[r²SCAN-D4/SMD//B3LYP-D4] silicon oxidation by aqueous H2O2 in the cluster approximation (Si-Si bond of SiH(SiH3)(OH)-SiH3), +3 explicit H₂O, c(etchant) = 1 mol/L, stepwise oxidation, alternative to the most favorable path found (remark: this method missed its lab check): ΔG‡ at 25 °C (maximum rise in G from the reactants or any prior minimum) = 61.2 kJ/mol
[B3LYP-D4/C-PCM] the third transition state in the aqueous cleavage of the Si-N bond of Si(OH)3-NH2 (a cluster model of silicon nitride) by acid hydrolysis with H3O⁺, 3 further explicit waters, etchant at 1 mol/L, associative path; at this point: Si-N breaks: internuclear distance of the scissile Si–N bond to the leaving group = 2.513 Å, magnitude of the imaginary wavenumber = 121 cm⁻¹